Computed values

## Sn2Au3Sb in #15, (100) face, 10.2 Å thin film
DFT-HSE06 results
remark: doubtful: it includes the strain energy of another functional's geometry
surface energy: 0.40 J/m2

## Sn2Se3 in #167, (10-11) face, 8.7 Å thin film
PET-MAD-S 1.6 (machine-learned potential) results
surface energy: 0.25 J/m2

## BaMgGe in P213, (110) surface, 5.1 Å film
DFT-PBEsol results
surface energy: 0.56 J/m2

## PbScIO6 in #149, (11-20) face, 8.1 Å thin film
mBEEF results
remark: doubtful: it includes the strain energy of another functional's geometry
surface energy: 1.02 J/m2

## Al3Ga2P4As in #44, (010) face, 5.8 Å thin film
DFT-r2SCAN results
surface energy: 1.01 J/m2

## ZnPt2ScSr in #119, (100) face, 4.2 Å thin film
DFT-r2SCAN results
surface energy: 1.12 J/m2

## Ag4LaBa3 in #123, (110) face, 5.6 Å thin film
DFT-r2SCAN results
surface energy: 0.49 J/m2

## Ni2Fe3 in #53, (100) face, 8.0 Å thin film
DFT-HSE06 results
remark: doubtful: it includes the strain energy of another functional's geometry
surface energy: 2.03 J/m2

## InCuS2 in #62, (110) face, 9.2 Å thin film
DFT-HSE06 results
surface energy: 0.24 J/m2

## YBa2O3F in #129, (100) face, 10.8 Å thin film
DFT-HSE06 results
surface energy: 0.62 J/m2

## Ga3CuTi3 in #12, (100) face, 9.8 Å thin film
DFT-PBEsol results
surface energy: 2.27 J/m2

## Hf2N in #58, (001) face, 8.0 Å thin film
BEEF-vdW results
remark: doubtful: it includes the strain energy of another functional's geometry
surface energy: 2.43 J/m2

## AgBO2 in #15, (001) face, 9.5 Å thin film
r2SCAN+rVV10 results
remark: doubtful: it includes the strain energy of another functional's geometry
surface energy: 0.82 J/m2

## lambda-MnO2, (001) face, 6.0 Å thin film
DFT-HSE06 results
remark: not the ground state
surface energy: 1.16 J/m2

## Zn2CuAg in #119, (100) face, 9.3 Å thin film
DFT-r2SCAN results
surface energy: 1.26 J/m2

## V2WO6 in #136, (001) face, 4.3 Å thin film
PET-OMat-S (machine-learned potential) results
surface energy: 1.52 J/m2

## InZnLaCa in #216, (110) face, 8.0 Å thin film
r2SCAN+SOC results
remark: doubtful: it includes the strain energy of another functional's geometry
surface energy: 0.79 J/m2

## RuOsP4 in #10, (110) face, 7.5 Å thin film
DFT-HSE06 results
remark: doubtful: it includes the strain energy of another functional's geometry
surface energy: 1.88 J/m2

## RuMoNbC in #187, (11-20) face, 4.5 Å thin film
DFT-PBEsol results
surface energy: 2.94 J/m2

## ZnCo4 in #87, (110) face, 11.8 Å thin film
MACE-MPA-0 (machine-learned potential) results
surface energy: 2.34 J/m2

## PtSrO3 in #63, (110) face, 6.1 Å thin film
BEEF-vdW results
remark: doubtful: it includes the strain energy of another functional's geometry
surface energy: 1.24 J/m2

## CaWO4 in I41/a, (101) surface, 14.2 Å film
PET-OMAD-S (machine-learned potential) results
surface energy: 0.61 J/m2

## Mo3Ta2 in #166, (0001) face, 13.9 Å thin film
DFT-HSE06 results
remark: doubtful: it includes the strain energy of another functional's geometry
surface energy: 3.87 J/m2

## In2CuAgTe4 in #121, (100) face, 9.5 Å thin film
DFT-HSE06 results
surface energy: 0.64 J/m2